With LDA, we obtain for HfMoN2 (hafnium molybdenum nitride) (space group P-6m2) a DOS near E_F (about ±0.2 eV) of 0.447 states/eV per atom and an avg. Fermi velocity v_F of 4.579 10⁵ m/s.

Calculations on ordered Ge0.75Sn0.25 (space group P-4m2) with PBEsol (remark: doubtful: the k-mesh, or the interpolation on it, may be too coarse) yield a Voigt–Reuss–Hill shear modulus of 29.83 GPa, a VRH Young's modulus of 76.47 GPa, a C11 of 93.78 GPa, a C12 of 38.97 GPa, a C13 of 42.99 GPa and a C33 of 88.00 GPa.

With r²SCAN+rVV10, we obtain for WMo3SeTe7 (space group P3m1) (+0.75% biaxial strain in the (0001) plane) a cell parameter a of 3.535 Å, a lattice parameter c of 28.03 Å, a density of 7.904 g/cm^3, an average nearest-neighbour interatomic distance of 2.696 Å, a minimum first-shell coordination distance d_min of Te of 2.718 Å and a d_max from Te to its first coordination shell of 2.729 Å.

With PET-OMat-S (machine-learned potential), we obtain for Nd2O3 (neodymium oxide) (space group P-3m1) (+0.5% (0001) biaxial strain) a ΔE vs. the undeformed cell of 0.515 meV/atom and a mean in-plane normal stress in the tension-positive convention of 1.084 GPa.

With PBE, we obtain for BiAlO3 (space group R3m) (-3% biaxial strain in the (0001) plane, other dimensions held) a calculated energy band gap of 2.56 eV.

With PET-OMat-S (machine-learned potential), we obtain for Ge6O (space group P-31m) (20 GPa) a mean atomic volume of 14.7 Å³ per atom.

Calculations on YScGaN3 (yttrium scandium gallium nitride) (space group I4mm) with revPBE yield a mean atomic volume of 12.7 Å³ per atom.

Calculations on W2Re (space group Fmmm) (+2% biaxial strain in the (001) plane) with SevenNet-l3i5 (machine-learned potential) yield a mean atomic volume of 16.2 Å³ per atom.

Experimentally, O2Si (amorphous) has an electron mass of 0.5 m_e (film, tunnelling effective mass, thermally grown thin oxide, Fowler-Nordheim tunnelling). Calculations on moganite (O2Si) (space group C2/c) (+2% [001] uniaxial strain) with mBJ yield an electron effective mass of 0.57 m₀.

With PBE+D3(BJ), we obtain for Cu2WS4 (copper tungsten sulfide) (space group P-42m) (-3% (001) biaxial strain) (remark: without LO-TO splitting) a highest optical phonon frequency at Γ of 451 cm^-1.

Calculations on ordered Cd0.75Hg0.25S (space group P3m1) (+1% [11-20] uniaxial strain) with PBEsol yield a calculated direct band gap of 0.482 eV.

Calculations on ordered HgS0.5Te0.5 (space group P3m1) (+1% biaxial strain in (0001), no Poisson relaxation) with PET-OMat-S (machine-learned potential) yield a ΔE vs. the undeformed cell of 1.740 meV/atom and a mean in-plane normal stress in the tension-positive convention of 0.849 GPa.

Calculations on ordered Sn0.2Ge0.4Si0.4 (space group R3m) (-2.4% (0001) biaxial strain) with WC yield a DOS near E_F (about ±0.2 eV) of 0.212 states/eV per atom.

Calculations on Ag3CuCo2Sn2 intermetallic (space group P-4m2) with PBEsol yield a mean atomic volume of 15.3 Å³ per atom.

Calculations on Hf4TiC5 (space group Immm) (+1.6% biaxial strain in the (100) plane, other dimensions held) with r2SCAN yield an average nearest-neighbour interatomic distance of 2.297 Å, a minimum first-shell coordination distance d_min of Hf of 2.289 Å and a d_max from Hf to its first coordination shell of 2.336 Å.

Calculations on hcp Mg (1.5 GPa) with RPBE yield a c-axis resistivity scaling figure of merit (ρ_0λ) of 9.212 10⁻¹⁶ Ω m².